{"formula": "Al2IrLa", "sg": "R3m", "xc": "DFT (LDA)", "calculated band gap [eV]": 0.0}
{"formula": "Rb2Sb2Al2O7", "sg": "P-3m1", "xc": "MS-B86bl", "calculated widest gap near the Fermi level [eV]": 3.890, "calculated gap between filled and empty levels [eV]": 3.890}
{"formula": "In3NiPt2La3", "sg": "P31m", "case": "neutral interstitial indium, simulation box of 27 atoms", "xc": "DFT-r2SCAN", "remark": "doubtful: the average over energy may be far from the value at the Fermi level itself, and can even change the other way", "density of states within about 0.4 eV of the Fermi level [states/eV per atom]": 0.545}
{"formula": "Cu2Ba2S3O", "sg": "Fmmm", "xc": "HSE12s", "density of states within about 0.4 eV of the Fermi level [states/eV per atom]": 0.257, "highest zone-centre vibration of the computed cell [cm⁻¹]": 395.4}
{"formula": "V3Mo2Ru", "sg": "Cmmm", "case": "(010) surface, 12.8 Å film", "xc": "DFT-HSE06", "work function [eV]": 4.5}
{"formula": "δ′-dititanium nitride", "case": "titanium-site vanadium, with 5% vanadium", "xc": "r2SCAN+D3(BJ)-ATM", "density of states within about 0.4 eV of the Fermi level [states/eV per atom]": 0.474}
{"formula": "PtZrGe (001) surface", "sg": "Pnma", "case": "7.7 Å thick film", "xc": "DFT-r2SCAN", "mean distance to the nearest neighbour [Å]": 2.628, "distance between the film's outermost nuclei [Å]": 6.290, "shortest distance between two atoms [Å]": 2.512}
{"formula": "Li2S", "sg": "P63/mmc", "case": "(11-20) surface, 7.8 Å film", "xc": "PET-OMat-S (machine-learned potential)", "surface energy [J/m2]": 0.4}
{"formula": "BiPbSbO6", "sg": "P312", "xc": "DFT-r2SCAN", "transverse speed of sound in a polycrystal [km/s]": 2.324, "elastic Debye temperature [K]": 311.2}
{"formula": "Sc2N (11-20) surface", "sg": "R-3m", "case": "6.4 Å thick film", "xc": "DFT-PBEsol", "density of states within about 0.2 eV of the Fermi level [states/eV per atom]": 1.043}
{"formula": "NbTaCAs", "sg": "P-6m2", "case": "arsenic-site gallium (next to 6 Nb), substituted fraction x = 1/8", "xc": "AM05", "density of states within about 0.4 eV of the Fermi level [states/eV per atom]": 0.326}
{"formula": "FePt4Pd4", "sg": "I4/mmm", "case": "(110) surface, 5.8 Å film", "xc": "DFT-PBEsol", "surface energy [J/m2]": 2.0}
{"formula": "ordered AlAs0.4Sb0.6", "sg": "Cm", "xc": "CAM-B3LYP", "calculated band gap [eV]": 4.7}
{"formula": "In3Pt7", "sg": "P-1", "case": "platinum-site nickel (site 1 of 4), substituted fraction x = 1/21", "xc": "optPBE-vdW", "remark": "doubtful: it includes the strain energy of another functional's geometry", "substitution energy [eV]": 0.3}
{"formula": "ZnCu6 (11-20) surface", "sg": "R-3", "case": "10.1 Å thick film", "xc": "DFT-r2SCAN", "surface energy [J/m2]": 1.8}
{"formula": "Ta4Hf2C5", "sg": "C2/m", "case": "carbon-site silicon (next to 6 Hf), substituted fraction x = 1/15", "xc": "HISS", "density of states within about 0.4 eV of the Fermi level [states/eV per atom]": 0.230}
{"formula": "Hf2MgC", "sg": "R3m", "xc": "DFT-r2SCAN", "density of states within about 0.2 eV of the Fermi level [states/eV per atom]": 0.590, "mean Fermi velocity [10⁵ m/s]": 3.738}
{"formula": "BaGaSbF", "sg": "P4/nmm", "xc": "optB88-vdW", "density of states within about 0.2 eV of the Fermi level [states/eV per atom]": 0.183}
{"formula": "BiCa", "sg": "P4/mmm", "xc": "DFT-r2SCAN", "calculated band gap [eV]": 0.0}
{"formula": "tin sesquiselenide (Sn2Se3)", "sg": "Pnma", "xc": "DFT-PBEsol", "volume [Å³/atom]": 26}
{"formula": "Cd5Zn3S3Se5", "sg": "P3m1", "case": "Te substituting for S (site 1 of 3), 1 in 9", "xc": "PET-OMat-S (machine-learned potential)", "substitution energy [eV]": 0.2}
{"formula": "RhSr2BaO5", "sg": "Immm", "xc": "DFT-PBEsol", "remark": "doubtful; without LO-TO splitting", "highest zone-center phonon frequency [cm-1]": 715}
{"formula": "Al3Cu3Pt4", "sg": "P3m1", "xc": "PET-OMat-S (machine-learned potential)", "remark": "without LO-TO splitting", "highest zone-center phonon frequency [cm-1]": 339}
{"formula": "Cd2GeAs4", "sg": "Pnma", "case": "cadmium-site palladium, substituted fraction x = 1/8", "xc": "r2SCANh", "remark": "doubtful", "calculated widest gap near the Fermi level [eV]": 0.415, "calculated gap between filled and empty levels [eV]": 0.415}